Calculated properties

With GLLB-SC, we obtain for Sn2P2IBr (space group Cm) a conduction-band effective mass of 0.37 m_0.

With rSCAN, we obtain for ordered Sn0.5Si0.25Ge0.25O2 (space group #71) a conduction-band effective mass of 0.27 m_0.